Hf3Ti2Al3 intermetallic (P63/mcm) | r²SCAN | magnitude of the spin contribution to the titanium magnetic moment in the presence of SOC 0.55 μB
Mg11Mn2O13 (magnesium manganese oxide) (Immm) | r²SCAN+U shifted to the HSE06 gap | optical absorption edge at 1 μm⁻¹ (direct transitions only) 5.22 eV | calculated absorption onset relative to the band gap 1.09 eV | optical absorption edge at 10 μm⁻¹ (direct transitions only) 6.49 eV | direct optical absorption coefficient α at λ = 589 nm 0.00 per μm | η_max of an ideal 0.5 μm thick solar cell (direct transitions only) 0.0 %
CoV2O6 (cobalt vanadium oxide) (C2/c) | r²SCAN+U | pressure derivative of the band gap -25.7 meV/GPa | calculated ∂E_g/∂(ln V) 1.70 eV | calculated derivative of the smallest direct gap with respect to ln V 1.68 eV | log-log slope of magnetic moment versus volume -0.03 | bulk modulus 66.0 GPa
Ge2SiSe6 (C2/c) | r²SCAN+rVV10 | pressure derivative of the band gap 5.8 meV/GPa | calculated ∂E_g/∂(ln V) -0.13 eV | calculated derivative of the smallest direct gap with respect to ln V -0.13 eV | bulk modulus 22.3 GPa
AgPu2S4 (silver plutonium sulfide) (Fd-3m) | r²SCAN+rVV10 | magnitude of the spin contribution to the plutonium magnetic moment in the presence of SOC 4.18 μB | net spin moment with SOC 8.69 μB per formula unit
AgMgZnF6 (silver magnesium zinc fluoride) (C2/c) | r²SCAN | shear modulus of elasticity 27.2 GPa | Young's modulus E 72.7 GPa | Poisson ratio (ν) 0.34 | density 4.61 g/cm^3 | bulk modulus 70.3 GPa | universal anisotropy index (5G_V/G_R + K_V/K_R − 6) 0.66
FePd6Au5 intermetallic (Cmmm) | r²SCAN | Bader volume averaged over Fe sites 10.8 Å3 | Bader volume averaged over Pd sites 15.3 Å3 | Bader volume averaged over Au sites 17.4 Å3
Tb3CoGaS7 (terbium cobalt gallium sulfide) (P63) | r²SCAN | separation of the two highest valence bands in the VBM spin channel 0.01 eV
YAg2Sn2 intermetallic (P4/nmm) | r²SCAN | imaginary part of the interband dielectric function at 3 eV 13 | imaginary part of the interband dielectric function at 5 eV 5.9
Y5Cu4Ag intermetallic (P4/mmm) | r²SCAN | optical reflectivity R at 450 nm 35 % | optical reflectivity R at 550 nm 38 % | optical reflectivity R at 633 nm 49 % | optical reflectivity R at 650 nm 54 %
TiPdCu4 (F-43m) | r²SCAN | Ti 3d PDOS per atom integrated over occupied states 2.9 | barycentre of the filled part of the Ti 3d band referenced to the Fermi energy -1.97 eV | Pd 4d PDOS per atom integrated over occupied states 9.4 | barycentre of the filled part of the Pd 4d band referenced to the Fermi energy -3.17 eV | Cu 3d PDOS per atom integrated over occupied states 9.7 | barycentre of the filled part of the Cu 3d band referenced to the Fermi energy -3.24 eV
PbCuP2O7 (P21/c) | r²SCAN+U | E above hull 0.0 meV per atom | density 5.28 g/cm^3 | energy of formation including the spin-orbit interaction -2.061 eV/atom
Hf2RhIrGe2 (hafnium rhodium iridium germanide) (Pmc21) | r²SCAN | ρλ along the worst axis 22.4 ×10⁻¹⁶ Ω m²
K14In4O13 (potassium indium oxide) (P21/c) | r²SCAN | O 2p PDOS per atom integrated over occupied states 5.2 | centroid of the occupied O 2p PDOS (E_VBM = 0) -0.76 eV
Fe2Ga3 intermetallic (P-3m1) | r²SCAN | intraband plasma frequency 3.82 eV | √⟨v_F²⟩ 5.28 ×10⁵ m/s | bulk resistivity × electron mean free path 18.2 ×10⁻¹⁶ Ω m² | plasma frequency along the direction where it is lowest 3.45 eV | plasma frequency along the direction where it is highest 3.99 eV | ρ_0λ along the best axis 16.3 ×10⁻¹⁶ Ω m²
Zn7(SO4)2(OH)10 (P-1) | r²SCAN | electron DOS effective mass 0.44 m_0 | 300 K effective density of conduction-band states N_C 7.3e+18 cm^-3 | energy offset of the second conduction band from the first 2.39 eV | hole eff. mass 3.2 m_0 | valence-band density-of-states effective mass 8.8 m_0 | valence band effective density of states N_v at room temperature 6.6e+20 cm^-3